Simulation summary

In2S4Zn [P2/m, No. 10]; r2SCAN+rVV10; computed smallest direct band-gap energy E_g,dir: 1.99 eV [observed: In2S4Zn (hexagonal, P63mc): optical gap = 2.44 eV (powder, hydrothermal flower-like particles about 1 um across, approximate value, UV-vis diffuse reflectance)]
CdGe5Br12 [C2/m]; r2SCAN+rVV10; CBM effective mass: 0.48 m_e
Cu2GeInTe4 [I-42m, No. 121]; r2SCAN+rVV10; lightness (L*): 64; a* (CIELAB colour): 2; CIELAB yellow-blue coordinate b*: -4; chroma C*: 4
AgIn5Sr [P4/mmm, No. 123]; r2SCAN; reflectivity (450 nm): 73 %; reflectivity (550 nm): 76 %; reflectivity (633 nm): 78 %; reflectivity (650 nm): 78 %
Br4Cl3Nb3Te [P3m1, No. 156]; HSE06; computed band-gap energy: 1.59 eV
As2GePSc4 [P2/m, No. 10]; r2SCAN; unscreened Drude plasma energy: 3.25 eV; lowest of the three principal unscreened plasma energies: 2.93 eV; position of the lowest plasmon resonance: 17.16 eV; opaque-surface solar absorptance α_sol: 55 %; fraction of daylight transmitted by a 10-nm-thick film: 39 %; width of the photon-energy range with hyperbolic dispersion: 0.00 eV
C3Nb2Si3Ta4 [C2/c, No. 15]; r2SCAN; plasma frequency ω_p: 4.27 eV; r.m.s. Fermi speed: 5.75 ×10⁵ m/s; ρλ: 16.5 ×10⁻¹⁶ Ω m²; lowest free-carrier plasma energy: 3.89 eV; maximum plasma frequency: 4.92 eV; ρ × λ (best axis): 12.8 ×10⁻¹⁶ Ω m²
Ni2Ti2Zn [P4/mbm, No. 127]; r2SCAN; E_f: -0.39 eV per atom